Simulation summary

When TiRhCoSn (F-43m) is calculated with r2SCAN (remark: not the ground state; without LO-TO splitting), the highest zone-center phonon is 219 cm⁻¹. We ran PBEsol on Al1 As1 Ga1 Sb1 (Cm, No. 8) (remark: without LO-TO splitting) and found that its highest zone-center phonon is 261 cm⁻¹. When Mo3 W4 (C2/m, No. 12) is calculated with PBEsol (remark: without LO-TO splitting), the highest zone-center phonon is 249 cm⁻¹. When Cr1 Cs1 Te2 (R-3m, No. 166) is calculated with PBEsol (remark: without LO-TO splitting), the highest zone-center phonon is 215 cm⁻¹. We ran SevenNet-l3i5 (machine-learned potential) on Fe1 Zn2 (Cmcm, No. 63) (remark: without LO-TO splitting) and found that its highest zone-center phonon is 246 cm⁻¹. We ran PBEsol on Au2Ag8Zn (C2/m) (remark: without LO-TO splitting) and found that its highest zone-center phonon is 165 cm⁻¹. When Pb4 S1 Se4 Sn1 (I4/m, No. 87) is calculated with PET-OMat-S (machine-learned potential) (remark: without LO-TO splitting), the highest zone-center phonon is 166 cm⁻¹. When Cu2 Mg1 Pd1 Sc4 (R-3m, No. 166) is calculated with PET-OMAD-S (machine-learned potential) (remark: without LO-TO splitting), the highest zone-center phonon is 301 cm⁻¹. We ran PBEsol on Cr1 Pd4 (I4/m, No. 87) (remark: not the ground state; without LO-TO splitting) and found that its highest zone-center phonon is 219 cm⁻¹. When Hf3 S5 Te1 (P31m, No. 157) is calculated with PET-OMat-S+D3(BJ) (machine-learned potential) (remark: without LO-TO splitting), the highest zone-center phonon is 316 cm⁻¹. When Cu1 In1 Nb1 Rh1 (F-43m, No. 216) is calculated with PBEsol (remark: without LO-TO splitting), the highest zone-center phonon is 188 cm⁻¹. We ran PET-MAD-S 1.6 (machine-learned potential) on Y2ScN3 (P-3m1) (remark: without LO-TO splitting) and found that its highest zone-center phonon is 595 cm⁻¹. When Ni5 Ta1 (C2/m, No. 12) is calculated with PBEsol (remark: without LO-TO splitting), the highest zone-center phonon is 268 cm⁻¹. When Al3 Ga1 P2 Sb2 (Cm, No. 8) is calculated with SevenNet-l3i5+D3(BJ) (machine-learned potential) (remark: without LO-TO splitting), the highest zone-center phonon is 395 cm⁻¹. We ran PET-OMat-S (machine-learned potential) on C1 Ga1 Hf2 (P6<sub>3</sub>/mmc, No. 194) (remark: without LO-TO splitting) and found that its highest zone-center phonon is 593 cm⁻¹. When Hf2 N2 Se1 (P6<sub>3</sub>/mmc, No. 194) is calculated with PET-OMat-S (machine-learned potential) (remark: without LO-TO splitting), the highest zone-center phonon is 641 cm⁻¹.